Formula; Space group; Case; Method; Result
AgGe2Te3; C2/c; -; MACE-MPA-0 (machine-learned potential); "VRH shear modulus G 20.88 GPa; Young's modulus (Voigt–Reuss–Hill average) 54.21 GPa; maximum zone-centre phonon frequency ω_max of the modelled cell 147.6 1/cm; ΔE relative to the Immm configuration -0.558 meV atom⁻¹; Poisson's ratio (Voigt–Reuss–Hill average) 0.298; longitudinal sound speed in the polycrystalline material 3.302 km/s"
rhombohedral TiHf3O8; R-3m; -; DFT (PBEsol); electron effective mass m* 2.31 m_e
monoclinic CdZn2Sn3S3Se3; Cm; -; DFT (PBEsol); electron effective mass m* 0.72 m_e
hexagonal close-packed Ru; -; ε_[11-20] = -0.75%, uniaxial; hybrid DFT (HSE06); "N(E) within ~0.2 eV of EF 0.594 states/eV per atom; Fermi-surface average of vF 9.130 10⁵ m/s"